DFT results

Y2Sc6Sb3As5 (space group Imm2) was studied in TM (remark: doubtful: it includes the strain energy of another functional's geometry), where its E_mix (ref. YSc3Sb4 and YSc3As4, both Cmmm) equals 58.09 meV per atom.